Task: estimate the LAK result for calcium aluminum gallium oxide (Ca2AlGaO5) (space group Cm, no. 8) (remark: doubtful: it includes the strain energy of another functional's geometry).
Answer: alloy formation enthalpy from the Fmmm parent compounds Ca2Al2O5 and Ca2Ga2O5 1.054 meV atom⁻¹